{"compound": "cesium hexafluorobromate", "space_group": "R-3m", "system": "(11-20)-oriented surface, 8.6 Å slab", "method": "PBEsol", "IP [eV]": 7.9}
{"compound": "Au6CuInSn8", "space_group": "P-3m1", "system": "Cu_i^{0}, 48-atom supercell, elemental reference states", "method": "PBEsol", "formation enthalpy [eV]": 0.1}
{"compound": "Ti2Nb2CN3", "space_group": "P4/mmm", "system": "neutral N-on-C antisite, 32-atom cell", "method": "r2SCAN", "mean radial shift ⟨Δr⟩ of the defect's first neighbours (negative if inward) [angstrom]": 0.029, "max. displacement of host atoms [angstrom]": 0.059}
{"compound": "NiFe", "space_group": "P4/nmm", "system": "(100)-oriented surface, 4.9 Å slab", "method": "vdW-DF-cx", "vacuum work function [eV]": 4.1}
{"compound": "Sr4Mg5La", "space_group": "P4/mmm", "system": "(110)-oriented surface, 11.5 Å slab", "method": "r2SCAN+SOC", "density of states within about 0.2 eV of the Fermi energy [states/eV per atom]": 1.050}
{"compound": "BaMgAu2Zn2", "space_group": "P-3m1", "method": "PET-OMAD-S (machine-learned potential)", "incompressibility [GPa]": 59}
{"compound": "SrSn2Se3", "space_group": "P-3m1", "system": "(10-10)-oriented surface, 14.8 Å slab", "method": "HSE06", "remark": "doubtful: it includes the strain energy of another functional's geometry", "E_surf [J m⁻²]": 0.3}
{"compound": "FePSe", "space_group": "P21/c", "system": "(001)-oriented surface, 10.6 Å slab", "method": "TM", "IP [eV]": 5.2}
{"compound": "Pd3Te2", "space_group": "Ibam", "method": "PBEsol", "density of states within about 0.2 eV of the Fermi energy [states/eV per atom]": 0.622}
{"compound": "Ta4NbVN6", "space_group": "P-6", "method": "PBEsol", "density of states within about 0.4 eV of the Fermi energy [states/eV per atom]": 0.178}
{"compound": "Zr3Ti3GeSi2", "space_group": "P-62m", "system": "(10-10)-oriented surface, 6.1 Å slab", "method": "PBEsol", "density of states within about 0.2 eV of the Fermi energy [states/eV per atom]": 1.539}
{"compound": "GaAl4As2Sb3", "space_group": "I-4m2", "system": "(100) surface, 4.2 Å film", "method": "HISS", "theoretical E_g (direct) [eV]": 1.985}